First-principles data

At the r2SCAN meta-GGA level, Co2Pd2Be in I4/mmm shows a formation energy from the elements of -0.01 eV per atom.

At the r2SCAN meta-GGA level, ZnRhIO6 in P312 shows a volume of 11.2 Å3/atom.

According to a fit to the RPA's screening (on r²SCAN's bands), CsLuSiS4 in P2_12_12_1 has a range-separation parameter μ of 1.25 Å⁻¹.

At the r²SCAN+U level, double perovskite Ba2MgMoO6 shows a shear modulus G of 82 GPa and a Young's modulus of 204 GPa.